{"compound": "orthorhombic TiSi2", "space_group": "No. 70", "system": "substitutional S (S_Ti) in the off-centre configuration, cell axes in order of increasing length a, b, c", "method": "PBEsol + defect scattering theory", "remark": "not checked against measurements", "residual resistivity in the dilute limit (averaged over directions) [μΩ cm per at.%]": 23.8}
{"compound": "Hf0.5Zr0.5O2 in the tetragonal P42/nmc phase with 6.25% silicon substitution on the cation sublattice", "system": "film constrained in plane to the (001) net of the polar phase, biaxially strained by -1%, own lowest-energy orientation, alloy modeled by one Hf15Zr15Si2O64 SQS", "method": "r²SCAN+rVV10", "remark": "not checked against measurements; the tetragonal cell is distorted, and is tetragonal only on average", "mean optical permittivity": 4.78}
{"compound": "Cl-covered Ge(111)", "system": "reaction SiH3(g) + Cl* → SiH3Cl(g) (abstraction by a radical) at a surface Ge atom, 1.25 nm² cell", "method": "r²SCAN+rVV10", "remark": "not checked against measurements", "adsorption energy before reaction (negative if bound) [eV]": -0.14, "reaction energy (from the separated reactants to the separated products) [eV]": -1.05}
{"compound": "tetragonal Pt5ZnP", "space_group": "No. 123", "system": "crystal structure from r2SCAN", "method": "LAK", "ballistic conductance per area (across the (001) plane) [×10¹⁵ S/m²]": 0.486, "ballistic conductance per area (across the (100) plane) [×10¹⁵ S/m²]": 0.494, "ballistic conductance per area (across the (110) plane) [×10¹⁵ S/m²]": 0.496, "ballistic conductance per area (across the (101) plane) [×10¹⁵ S/m²]": 0.503, "ballistic conductance per area (across the (111) plane) [×10¹⁵ S/m²]": 0.504}